Simulation summary

Task: estimate the r2SCAN+rVV10 result for CuLaSeTe (112) (P21/c, no. 14) (top layer La2CuTeSe, then Se).
Answer: mean of the two principal surface stresses (tension positive) 0.0 N/m

Task: estimate the r2SCAN result for Mn2O9Sr3W (10-10) (P-3m1, no. 164) (top layer a half layer of O, then SrMnO, 2 O and SrWO).
Answer: mean of the two principal surface stresses (tension positive) 0.4 N/m

Q: What does r2SCAN give for F4PdSr (100) (I4/mcm, no. 140) (top layer 2 F, then SrPd)?
A: The mean of the two principal surface stresses (tension positive) is 0.2 N/m.

Task: estimate the r2SCAN result for Au2NpSi2 (103) (I4/mmm, no. 139) (top layer Au, then Si).
Answer: mean of the two principal surface stresses (tension positive) 1.1 N/m

Q: What does r2SCAN give for Au2MgY (111) (Fm-3m, no. 225) (top layer a half layer of Mg, then Au)?
A: The mean of the two principal surface stresses (tension positive) is 0.6 N/m.

Q: What does r2SCAN+rVV10 give for F6H6O2Zr (001) (C2/c, no. 15) (top layer H, then F (out of HF), a half layer of O, H (out of HF) and H)?
A: The mean of the two principal surface stresses (tension positive) is 0.2 N/m.

Task: estimate the r2SCAN result for PRh2 (110) (Fm-3m, no. 225) (top layer PRh2, then PRh2).
Answer: mean of the two principal surface stresses (tension positive) 2.6 N/m

Q: What does r2SCAN give for the (100) surface of A15 V3Sb (Pm-3n) (ending in half a plane of V over V2Sb)?
A: The mean of the two principal surface stresses (tension positive) is 2.5 N/m.

Q: What does r2SCAN give for S5Sc6Se (10-1) (C2/m, no. 12) (top layer S5Sc6Se, then S5Sc6Se)?
A: The mean of the two principal surface stresses (tension positive) is 2.4 N/m.

Task: estimate the r2SCAN result for As2Rh5Sr (100) (Immm, no. 71) (top layer As2Rh5Sr, then As2Rh5Sr).
Answer: mean of the two principal surface stresses (tension positive) 1.8 N/m

Task: estimate the r2SCAN result for the (010) surface of Y3Mg2Ir2PtZn (Amm2) (ending in Y over Ir).
Answer: mean of the two principal surface stresses (tension positive) 0.4 N/m

Q: What does r2SCAN give for AsHoPd (210) (Pnma, no. 62) (top layer As, then Ho)?
A: The mean of the two principal surface stresses (tension positive) is 1.1 N/m.

Q: What does r2SCAN give for LaPdSn2 (131) (Cmcm, no. 63) (top layer Pd, then Sn)?
A: The mean of the two principal surface stresses (tension positive) is 0.9 N/m.

Task: estimate the r2SCAN result for FePTa (210) (Pnma, no. 62) (top layer P, then Ta).
Answer: mean of the two principal surface stresses (tension positive) 3.2 N/m

Q: What does r2SCAN give for B2Ir2La (001) (Fddd, no. 70) (top layer Ir, then LaB2)?
A: The mean of the two principal surface stresses (tension positive) is 1.3 N/m.

Task: estimate the r2SCAN result for Ag6F12Pt (11-20) (R-3, no. 148) (top layer Ag, then F, F, Ag and 2 F).
Answer: mean of the two principal surface stresses (tension positive) -0.2 N/m

Q: What does r2SCAN give for CrSiTa (10-10) (P-62m, no. 189) (top layer Ta, then Si)?
A: The mean of the two principal surface stresses (tension positive) is 3.3 N/m.

Q: What does r2SCAN give for B33 NiTi (010) (Cmcm, no. 63) (top layer Ti, then Ni)?
A: The mean of the two principal surface stresses (tension positive) is 1.5 N/m.

Task: estimate the r2SCAN+rVV10 result for CdGaSbSe (11-20) (R3m, no. 160) (top layer CdGaSbSe, then CdGaSbSe).
Answer: mean of the two principal surface stresses (tension positive) 0.4 N/m

Q: What does r2SCAN give for FePTi (210) (Pnma, no. 62) (top layer P, then Ti)?
A: The mean of the two principal surface stresses (tension positive) is 1.7 N/m.

Task: estimate the r2SCAN result for NaCl-type NTb (311) (top layer a half layer of Tb, then N) (remark: 4f levels left out).
Answer: mean of the two principal surface stresses (tension positive) 0.2 N/m

Task: estimate the r2SCAN result for the (11-1) surface plane of kyawthuite (BiO4Sb) (C2/c, no. 15) (top layer O, then Bi and O).
Answer: mean of the two principal surface stresses (tension positive) 0.0 N/m

Q: What does r2SCAN give for Al24Er4Pt9 (010) (P-1, no. 2) (top layer Al, then PtAl)?
A: The mean of the two principal surface stresses (tension positive) is 1.8 N/m.

Q: What does r2SCAN+rVV10 give for Ba2LiN (001) (P42/nmc, no. 137) (top layer BaN, then Ba)?
A: The mean of the two principal surface stresses (tension positive) is 0.8 N/m.

Q: What does r2SCAN give for Al6Ru (110) (Cmcm, no. 63) (top layer Al, then 2 Al)?
A: The mean of the two principal surface stresses (tension positive) is 2.2 N/m.

Task: estimate the r2SCAN result for the (0001) surface of LaPd2In (P63/mmc) (ending in half a plane of La over Pd).
Answer: mean of the two principal surface stresses (tension positive) 0.5 N/m

Q: What does r2SCAN give for the (110) surface of rutile CrO2 (P42/mnm) (ending in O over Cr2O2)?
A: The mean of the two principal surface stresses (tension positive) is 1.6 N/m.

Q: What does r2SCAN give for the (100) surface of Pd7Se4 (P21212) (ending in Pd over Se)?
A: The mean of the two principal surface stresses (tension positive) is 0.7 N/m.

Task: estimate the r2SCAN result for MgNb2S4 (100) (Pnnm, no. 58) (top layer 2 S, then MgNb2).
Answer: mean of the two principal surface stresses (tension positive) 0.6 N/m

Task: estimate the r2SCAN result for CaSn (010) (Cmcm, no. 63) (top layer Ca, then Sn).
Answer: mean of the two principal surface stresses (tension positive) 0.5 N/m

Q: What does r2SCAN+rVV10 give for Hg4Se3Te (110) (Pmn21, no. 31) (top layer HgTe, then HgSe)?
A: The mean of the two principal surface stresses (tension positive) is 0.3 N/m.

Q: What does r2SCAN+rVV10 give for Hg3MgTe4 (110) (Pmn21, no. 31) (top layer HgTe, then HgTe, HgTe and MgTe)?
A: The mean of the two principal surface stresses (tension positive) is 0.2 N/m.